When PbFCl (space group P4/nmm) (on the lattice of BaFCl) is calculated with PBE, the lowest optical-branch frequency at the BZ center (negative for an imaginary mode) is -53.64 cm⁻¹. We ran PBE on orthorhombic ordered Mg0.25Zn0.75O (space group Pmm2) ((001) in-plane biaxial strain of +0.75%) and found that its lowest optical-branch frequency at the BZ center (negative for an imaginary mode) is 100.8 cm⁻¹. When NiPdSi2 (space group P21/m) is calculated with MACE-MPA-0 (machine-learned potential), the lowest optical-branch frequency at the BZ center (negative for an imaginary mode) is 105.9 cm⁻¹. When cubic PtTiSi (space group F-43m) is calculated with PBE, the lowest optical-branch frequency at the BZ center (negative for an imaginary mode) is 247.6 cm⁻¹, the direction-averaged optical dielectric constant is 18.27, the direction-averaged n(0) is 4.274 and the optical anisotropy Δn (ne − no) is 0.000. When trigonal Cd2AsI (space group P3m1) (strained +4.5% in shear between [0001] and [1-100]) is calculated with PET-OMAD-S+D3(BJ) (machine-learned potential), the lowest optical-branch frequency at the BZ center (negative for an imaginary mode) is 32.57 cm⁻¹. We ran PET-OMat-S (machine-learned potential) on orthorhombic NiReP (space group Pnma) and found that its lowest optical-branch frequency at the BZ center (negative for an imaginary mode) is 92.71 cm⁻¹. When rhombohedral ordered Ge0.9Si0.1 (space group R3m) is calculated with GFN1-xTB (tight binding), the lowest optical-branch frequency at the BZ center (negative for an imaginary mode) is 38.46 cm⁻¹. When monoclinic CoFeB2 (space group P21/m) is calculated with PET-OMat-S (machine-learned potential), the lowest optical-branch frequency at the BZ center (negative for an imaginary mode) is 197.7 cm⁻¹. When cubic MnHgSi (space group F-43m) (fixed AuMnSi cell) is calculated with SevenNet-l3i5 (machine-learned potential), the lowest optical-branch frequency at the BZ center (negative for an imaginary mode) is 188.2 cm⁻¹. We ran LDA on cubic Al2CuLi (space group Fm-3m) and found that its lowest optical-branch frequency at the BZ center (negative for an imaginary mode) is 198.1 cm⁻¹. We ran PET-OMat-S (machine-learned potential) on tetragonal LaBC (space group I4mm) and found that its lowest optical-branch frequency at the BZ center (negative for an imaginary mode) is 124.3 cm⁻¹. When alpha-GaN ((0001) in-plane biaxial strain of +0.75%) is calculated with vdW-DF2, the lowest optical-branch frequency at the BZ center (negative for an imaginary mode) is 131.8 cm⁻¹. We ran PET-OMat-S (machine-learned potential) on orthorhombic ordered Hf0.5Ti0.5Si (space group Pmmm) and found that its lowest optical-branch frequency at the BZ center (negative for an imaginary mode) is -58.99 cm⁻¹. When wurtzite InN (at p = 4.5 GPa) is calculated with r2SCAN, the lowest optical-branch frequency at the BZ center (negative for an imaginary mode) is 84.89 cm⁻¹. We ran PET-OMat-S (machine-learned potential) on orthorhombic NbFeCa2O6 (space group Amm2) and found that its lowest optical-branch frequency at the BZ center (negative for an imaginary mode) is -38.85 cm⁻¹. When In2BP2As (space group Imm2) is calculated with PBE, the lowest optical-branch frequency at the BZ center (negative for an imaginary mode) is 66.15 cm⁻¹. When IrCo2NiAl4 (space group Pmm2) is calculated with SevenNet-l3i5 (machine-learned potential), the lowest optical-branch frequency at the BZ center (negative for an imaginary mode) is 75.90 cm⁻¹. When PbSnBi2 (space group P-6m2) is calculated with PET-MAD-S 1.6 (machine-learned potential), the lowest optical-branch frequency at the BZ center (negative for an imaginary mode) is -67.87 cm⁻¹. We ran MACE-MPA-0+D3(BJ) (machine-learned potential) on monoclinic ScLaSi2O7 (space group C2) and found that its lowest optical-branch frequency at the BZ center (negative for an imaginary mode) is 79.87 cm⁻¹. When trigonal ZnHgSTe (space group P3m1) (at p = 4.5 GPa) is calculated with PBEsol, the lowest optical-branch frequency at the BZ center (negative for an imaginary mode) is -33.96 cm⁻¹. When SnGe2SiO8 (space group C2) is calculated with PET-OMat-S (machine-learned potential), the lowest optical-branch frequency at the BZ center (negative for an imaginary mode) is 75.00 cm⁻¹. We ran PBEsol on orthorhombic ordered GaP0.5As0.5 (space group Pmn21) and found that its lowest optical-branch frequency at the BZ center (negative for an imaginary mode) is 72.79 cm⁻¹. When trigonal AlGa5Sb6 (space group P3m1) is calculated with PET-OMAD-S (machine-learned potential), the lowest optical-branch frequency at the BZ center (negative for an imaginary mode) is 27.99 cm⁻¹. We ran PET-OMat-S (machine-learned potential) on GeY2Te4 (space group I-4m2) and found that its lowest optical-branch frequency at the BZ center (negative for an imaginary mode) is -85.36 cm⁻¹.